{"compound": "Sc2Ga2Al3N7", "space_group": "Cm", "system": "-3.6% biaxial strain in the (001) plane", "method": "DFT-HSE06", "calculated energy band gap [eV]": 3.26}